compound & functional & remark & constant-volume specific heat (harmonic approximation, 100 K) [J g⁻¹ K⁻¹] & constant-volume specific heat (harmonic approximation, 150 K) [J g⁻¹ K⁻¹] & constant-volume specific heat (harmonic approximation, 200 K) [J g⁻¹ K⁻¹] & constant-volume specific heat (harmonic approximation, 250 K) [J g⁻¹ K⁻¹] & constant-volume specific heat (harmonic approximation, 300 K) [J g⁻¹ K⁻¹] & constant-volume specific heat (harmonic approximation, 400 K) [J g⁻¹ K⁻¹] \\
\hline
a-(ZrO₂)₀.₇₅₈(Al₂O₃)₀.₂₄₂ & r2SCAN+rVV10 & a learned potential made the glass & 0.182 & 0.300 & 0.397 & 0.472 & 0.527 & 0.600 \\